hexagonal Er-Sc compound ErSc (space group P-6m2) by PET-OMat-S (machine-learned potential) -> volume per atom 27.7 Å³/atom
tetragonal Al3PAs2 (space group I-4m2), -2.25% uniaxial deformation along [100] by PET-OMat-S (machine-learned potential) -> volume per atom 22.3 Å³/atom
monoclinic Ga4ScAlN6 (gallium scandium aluminum nitride) (space group Cm), -1.2% uniaxial deformation along [001] by r2SCAN -> volume per atom 11.6 Å³/atom
orthorhombic Pb2SnSiGe4 (space group Amm2), -1.5% biaxial strain parallel to (010) by LDA -> volume per atom 25.8 Å³/atom